Formula & Symmetry & Theory & Remark & Mixing energy relative to Ba$_3$Mg$_2$As$_4$ and Sr$_3$Mg$_2$As$_4$ in the C2/m structure [meV per atom] \\
\hline
Ba$_2$SrMg$_2$As$_4$ & C2/m & Hartree-Fock & doubtful: it includes the strain energy of another functional's geometry & -43.93 \\